Computed values

Crystal & Case & Functional & Remark & Arrhenius E$_{des}$ for intact molecular desorption at 250 °C [eV] & log₁₀ of the Arrhenius prefactor for desorption of the intact molecule, in s⁻¹, at 250 °C & log10 of the first-order rate constant for molecular desorption in s⁻¹ at 150 °C & log10 of the first-order rate constant for molecular desorption in s⁻¹ at 250 °C & log10 of the first-order rate constant for molecular desorption in s⁻¹ at 350 °C & log10 of the first-order rate constant for molecular desorption in s⁻¹ at 450 °C \\
\hline
clean copper (100) surface & tricarbonyl(trimethylenemethane)ruthenium adsorbed, simulation cell cross-section 1.01 nm² & transition-state theory on r2SCAN+rVV10 & the adsorbed molecule has a nearly broken bond & 2.08 & 17.4 & -7.3 & -2.6 & 0.6 & 2.9 \\